Calculated properties

With ωB97X-D3(BJ), we obtain for the gas-phase formation of WBr₂I₃ and HBr from WBr₃I₂ and HI by protonolysis a W-I distance (new bond, first product) of 2.58 Å, a MBO(W–I) for the new bond in the first product of 1.22, a Hirshfeld charge of W in the first product of 0.29 e, a H–Br internuclear separation for the new bond in the second-listed product of 1.42 Å and a Mayer bond order of the second product's new hydrogen–bromine bond of 0.99.